{"formula": "Mg5Al9", "sg": "R-3m", "case": "Pb substituting for Al (site 1 of 3), 1 in 36", "xc": "DFT-PBEsol", "substitutional energy [eV]": 0.53}
{"formula": "β-silicon nitride", "case": "Pd_{Si}, 1/18 substitution", "xc": "MACE-MPA-0 (machine-learned potential)", "substitutional energy [eV]": 8.44}
{"formula": "Cu2BaO2", "sg": "I4_1/amd", "case": "Rh_{Cu}, 1/12 substitution", "xc": "DFT-r2SCAN", "substitutional energy [eV]": 1.53}
{"formula": "BiSn3Sc2", "sg": "I4_1/amd", "case": "Zn_{Sn} (next to 2 Bi, 6 Sc and 4 Sn), 1/12 substitution", "xc": "r2SCAN+rVV10+SOC", "remark": "doubtful: it includes the strain energy of another functional's geometry", "substitutional energy [eV]": 0.52}
{"formula": "VSn2TaSe8", "sg": "P2/m", "case": "Bi substituting for Se (next to 1 Sn and 2 Ta), 1 in 16", "xc": "r2SCAN+D3(BJ)", "substitutional energy [eV]": 1.07}
{"formula": "MgZn2O3", "sg": "P3m1", "case": "Ga substituting for Zn (site 4 of 4), 1 in 16", "xc": "DFT-HSE06", "remark": "doubtful: it includes the strain energy of another functional's geometry", "substitutional energy [eV]": 0.30}
{"formula": "Ti4GeN2", "sg": "Cmcm", "case": "Pb substituting for Ti (14-fold site), 1 in 24", "xc": "DFT-r2SCAN", "substitutional energy [eV]": 5.14}
{"formula": "Cu3Au13", "sg": "Amm2", "case": "Pt_{Au} (site 4 of 7), 1/26 substitution", "xc": "r2SCAN-L", "remark": "doubtful: it includes the strain energy of another functional's geometry", "substitutional energy [eV]": 0.01}